Simulation summary

DFT-r2SCAN predicts that intermetallic TaNi7 in P-6m2, hexagonal has an a-axis length of 5.046 Å and a lattice constant c of 4.077 Å. DFT-r2SCAN gives intermetallic Fe2RhPd in P4/mmm, tetragonal a density of states within about 0.4 eV of the Fermi energy of 0.614 states/eV per atom and a max. atomic spin moment ms of 3.384 Bohr magnetons.